Computed values

With rev-vdW-DF2, we obtain for a neutral Vac_Se center (next to 3 Hf) in WHfS₂Se₂ [P3m1] (24-atom cell) a mean density of states in a window of roughly ±0.4 eV centred on EF of 0.259 states/eV per atom. With r2SCAN+D3(BJ), we obtain for a Si_Ga center (site 2 of 5) in Ga₅AlN₆ [P3m1] (20% Si) (remark: doubtful: the moment doesn't fit the electron count, so bands are partly filled on this k-mesh) a M_tot per cell of 0.586 μ_B and a highest spin moment of any atom of 0.179 μ_B. With GLLB-SC, we obtain for BeZn2F6 [C222] (remark: doubtful) a hole effective mass (harmonic mean over directions) of 3.102 m0. With DFT (PBEsol), we obtain for the (110) face of IrCo₂Ga₃ [P4/mmm] (8.3 Å film) a mean density of states in a window of roughly ±0.2 eV centred on EF of 0.674 states/eV per atom and a highest spin moment of any atom of 0.000 μ_B. Calculations on the (100) face of Al₃P₂As [Imm2] (3.9 Å film) with PBE+D3(BJ) (remark: doubtful: it includes the strain energy of another functional's geometry) yield a surface energy σ of 0.93 J/m². In the lab, SnS2 (P-3m1) shows an ionisation energy of 6.44 eV (single crystal, 300 K, slight surface contamination, possible band bending, XPS). Calculations on the (110) face of SnS₂ [I-42d] (8.7 Å film) with DFT (PBE) yield an E_vac − E_VBM of 6.58 eV. With DFT (PBEsol), we obtain for a neutral Vac_S center (site 2 of 2) in β-NaFeO2-type LiGaS₂ (32-atom cell, from the pure elements) a ΔEf of 2.68 eV. Calculations on a neutral Se vacancy (site 1 of 3) in Nb2W2S5Se3 [P3m1] (36-atom cell, from the pure elements) with DFT-LDA (remark: doubtful: it includes the strain energy of another functional's geometry) yield a ΔEf of 2.39 eV.